{"formula": "MgGd3AlS7", "sg": "P63", "case": "neutral Mg-on-Gd antisite, 24-atom cell", "xc": "HISS", "calculated widest band gap in the vicinity of the Fermi level [eV]": 2.828, "calculated electronic gap between occupied and empty levels [eV]": 0.266, "cell spin magnetic moment [μB]": 34, "largest local magnetic moment (spin contribution) [μB]": 7.019}
{"formula": "Tl2Se3 (thallium(III) selenide)", "sg": "C2/c", "xc": "GAM", "calculated energy band gap [eV]": 0.65}
{"formula": "ordered Ta0.5Nb0.5", "sg": "Fd-3m", "case": "Ti on the Nb site, substituted fraction x = 1/16", "xc": "HSE", "ΔE_sub [eV]": 0.22}
{"formula": "(11-20)-oriented Sn3Au2 surface", "sg": "R-3c", "case": "thickness t = 10.9 Å", "xc": "HISS", "calculated energy band gap [eV]": 0.00}